DFT-PBEsol predicts that cadmium replacing lithium (Cd_Li) in tetragonal AlLiO₂ (P4₁2₁2) (dopant: Cd, 12.5%) (remark: doubtful) has a cell spin magnetic moment of 0.244 Bohr magnetons and a largest local spin magnetic moment μ_spin of 0.051 Bohr magnetons.
DFT-r2SCAN predicts that a neutral aluminum-site vacancy (V_Al) (4-fold site) in sillimanite (Al₂SiO₅) (Pnma) (calculated in a cell of 32 atoms) has a cell spin magnetic moment of 3 Bohr magnetons.
PBE0 gives a neutral arsenic-site vacancy (V_As) (site 1 of 2) in monoclinic ordered GaP₀.₄As₀.₆ (Cm) (calculated in a cell of 30 atoms) (remark: doubtful) a cell spin magnetic moment of 0.500 Bohr magnetons and a largest local spin magnetic moment μ_spin of 0.085 Bohr magnetons.
r2SCAN+D3(BJ) predicts that a neutral Al-on-Se antisite in Al2SeS (P-6m2) (32-atom cell) (remark: doubtful: the moment doesn't fit the electron count, so bands are partly filled on this k-mesh) has a cell spin magnetic moment of 0.796 Bohr magnetons and a largest local spin magnetic moment μ_spin of 0.054 Bohr magnetons.
RPBE gives a neutral phosphorus-site vacancy (V_P) in hexagonal AlBNP (P6̄m2) (calculated in a cell of 48 atoms) a cell spin magnetic moment of 0.923 Bohr magnetons and a largest local spin magnetic moment μ_spin of 0.141 Bohr magnetons.
RPBE predicts that a neutral aluminum-site vacancy (V_Al) (next to 4 As) in tetragonal Al₃PAs₂ (I4̄m2) (calculated in a cell of 30 atoms) (remark: doubtful: the moment doesn't fit the electron count, so bands are partly filled on this k-mesh) has a cell spin magnetic moment of 2.856 Bohr magnetons and a largest local spin magnetic moment μ_spin of 0.235 Bohr magnetons.
PBE+U gives tin replacing iron (Sn_Fe) in tetragonal Fe₂MnO₄ (I4₁/amd) (site fraction 1/8) a cell spin magnetic moment of 14 Bohr magnetons and a largest local spin magnetic moment μ_spin of 4.344 Bohr magnetons.
DFT (LDA) gives antimony replacing tin (Sb_Sn) (site 2 of 2) in monoclinic ordered Sn₀.₅Si₀.₅O₂ (P2) (site fraction 1/6) a cell spin magnetic moment of 0.926 Bohr magnetons and a largest local spin magnetic moment μ_spin of 0.426 Bohr magnetons.
DFT-r2SCAN gives a neutral germanium-site vacancy (V_Ge) (site 1 of 2) in tetragonal ZrHfGe₂O₈ (I4̄) (calculated in a cell of 24 atoms) a cell spin magnetic moment of 4 Bohr magnetons and a largest local spin magnetic moment μ_spin of 0.758 Bohr magnetons.
DFT-r2SCAN predicts that copper replacing cadmium (Cu_Cd) in rhombohedral CdZnGeSiO₆ (R3) (site fraction 1/4) has a cell spin magnetic moment of 0.999 Bohr magnetons and a largest local spin magnetic moment μ_spin of 0.655 Bohr magnetons.
WC predicts that antimony replacing tin (Sb_Sn) (8-fold site) in rhombohedral Sn₂Co₃S₂ (R3̄m) (dopant: Sb, 25%) (remark: doubtful: the moment doesn't fit the electron count, so bands are partly filled on this k-mesh) has a cell spin magnetic moment of 2.701 Bohr magnetons and a largest local spin magnetic moment μ_spin of 0.528 Bohr magnetons.
vdW-DF2 predicts that a neutral oxygen interstitial (Oᵢ) in monoclinic ZnSiO₃ (C2/m) (calculated in a cell of 30 atoms) has a cell spin magnetic moment of 2 Bohr magnetons and a largest local spin magnetic moment μ_spin of 1.248 Bohr magnetons.
r2SCANh gives a neutral rubidium-site vacancy (V_Rb) in rock-salt RbBr (calculated in a cell of 32 atoms) (remark: doubtful) a cell spin magnetic moment of 1 Bohr magnetons.
MS2 gives a neutral gallium interstitial (Gaᵢ) in GaP (calculated in a cell of 32 atoms) (remark: doubtful) a cell spin magnetic moment of 0.000 Bohr magnetons and a largest local spin magnetic moment μ_spin of 0.000 Bohr magnetons.
r2SCAN+rVV10 predicts that Mn substituting for Zn (site 2 of 2) in MgHg3Zn2O6 (P3m1) (1 in 6) (remark: doubtful: the moment doesn't fit the electron count, so bands are partly filled on this k-mesh) has a cell spin magnetic moment of 4 Bohr magnetons and a largest local spin magnetic moment μ_spin of 3.042 Bohr magnetons.
DFT-PBE predicts that ruthenium replacing gallium (Ru_Ga) (site 2 of 4) in monoclinic AlGa₄In₃P₈ (Pm) (site fraction 1/8) (remark: doubtful: the moment doesn't fit the electron count, so bands are partly filled on this k-mesh) has a cell spin magnetic moment of 0.778 Bohr magnetons and a largest local spin magnetic moment μ_spin of 0.266 Bohr magnetons.
RPBE gives Pt substituting for Cr in NaCrSe2 (R-3m) (25% Pt) (remark: doubtful: the moment doesn't fit the electron count, so bands are partly filled on this k-mesh) a cell spin magnetic moment of 8.685 Bohr magnetons and a largest local spin magnetic moment μ_spin of 3.307 Bohr magnetons.
PBE+D3(BJ) predicts that a neutral aluminum interstitial (Alᵢ) in trigonal AlGaInP₃ (P3m1) (calculated in a cell of 24 atoms) (remark: doubtful) has a cell spin magnetic moment of 0.000 Bohr magnetons and a largest local spin magnetic moment μ_spin of 0.000 Bohr magnetons.
DFT-PBEsol gives a neutral hydrogen interstitial defect (Hᵢ) in tetragonal CaS (I4/mmm) (32-atom supercell at -1.5% (001) epitaxial strain) a cell spin magnetic moment of 1 Bohr magnetons and a largest local spin magnetic moment μ_spin of 0.376 Bohr magnetons.
DFT-PBE gives indium replacing cadmium (In_Cd) (next to 3 S and 1 Se) in trigonal Cd₂HgS₂Se (P3m1) (dopant: In, 25%) (remark: doubtful) a cell spin magnetic moment of 0.090 Bohr magnetons and a largest local spin magnetic moment μ_spin of 0.022 Bohr magnetons.
DFT-r2SCAN gives antimony replacing tellurium (Sb_Te) (next to 1 Cd and 3 Mg) in trigonal ordered Cd₀.₅Mg₀.₅Te (P3m1) (site fraction 1/18) (remark: doubtful: the moment doesn't fit the electron count, so bands are partly filled on this k-mesh) a cell spin magnetic moment of 0.888 Bohr magnetons and a largest local spin magnetic moment μ_spin of 0.183 Bohr magnetons.
DFT-r2SCAN gives a neutral P vacancy in LaZnPO (Pmmn) (under +0.5% of biaxial strain in the (100) plane (on the ordered crystal's own axes), 32-atom cell) (remark: doubtful) a cell spin magnetic moment of 0.356 Bohr magnetons and a largest local spin magnetic moment μ_spin of 0.039 Bohr magnetons.
DFT-r2SCAN gives a neutral tungsten-site vacancy (V_W) in tetragonal ordered W₀.₅Mo₀.₅O₃ (P4mm) (calculated in a cell of 32 atoms) a cell spin magnetic moment of 4 Bohr magnetons and a largest local spin magnetic moment μ_spin of 1.666 Bohr magnetons.
DFT-PBE gives indium replacing silicon (In_Si) in monoclinic ordered Ge₀.₇₅Si₀.₂₅O₂ (P2/m) (site fraction 1/4) (remark: doubtful) a cell spin magnetic moment of 0.289 Bohr magnetons and a largest local spin magnetic moment μ_spin of 0.026 Bohr magnetons.
DFT-PBEsol predicts that phosphorus replacing oxygen (P_O) (site 3 of 3) in brownmillerite-type In₂Sr₂O₅ (dopant: P, 10%) has a cell spin magnetic moment of 0.999 Bohr magnetons and a largest local spin magnetic moment μ_spin of 0.364 Bohr magnetons.
DFT (LDA) predicts that nitrogen replacing carbon (N_C) (next to 1 Si and 3 Ti) in trigonal TiSiC₂ (P3m1) ((0001) biaxial strain ε_∥ = -1.5% (ordered-cell indexing), 1 of 16 sublattice sites) (remark: doubtful) has a cell spin magnetic moment of 0.478 Bohr magnetons and a largest local spin magnetic moment μ_spin of 0.080 Bohr magnetons.
WC gives cesium replacing barium (Cs_Ba) in rhombohedral SrBaF₂I₂ (R3̄m) (site fraction 1/4) (remark: doubtful: the moment doesn't fit the electron count, so bands are partly filled on this k-mesh) a cell spin magnetic moment of 0.555 Bohr magnetons and a largest local spin magnetic moment μ_spin of 0.045 Bohr magnetons.
PBE+D3 predicts that a neutral chlorine-site vacancy (V_Cl) in rock-salt LiCl (Fm3̄m) (calculated in a cell of 32 atoms) has a cell spin magnetic moment of 1 Bohr magnetons and a largest local spin magnetic moment μ_spin of 0.231 Bohr magnetons.
DFT-PBE predicts that a neutral indium-site vacancy (V_In) (site 2 of 2) in rhombohedral AlIn₂Sc₂N₅ (R3m) (calculated in a cell of 40 atoms) (remark: doubtful) has a cell spin magnetic moment of 0.353 Bohr magnetons and a largest local spin magnetic moment μ_spin of 0.231 Bohr magnetons.
WC gives nitrogen replacing oxygen (N_O) (next to 2 Al and 2 Y) in rhombohedral AlYO₃ (R32) (dopant: N, 16.7%) a cell spin magnetic moment of 1 Bohr magnetons and a largest local spin magnetic moment μ_spin of 0.528 Bohr magnetons.
DFT-r2SCAN predicts that Br substituting for S in Li2AgNbS4 (P-42m) (12.5% Br) has a cell spin magnetic moment of 1 Bohr magnetons and a largest local spin magnetic moment μ_spin of 0.380 Bohr magnetons.
DFT-PBE predicts that nickel replacing zinc (Ni_Zn) (site 1 of 2) in trigonal Zn₂MgO₃ (P3m1) (dopant: Ni, 25%) has a cell spin magnetic moment of 2 Bohr magnetons and a largest local spin magnetic moment μ_spin of 1.472 Bohr magnetons.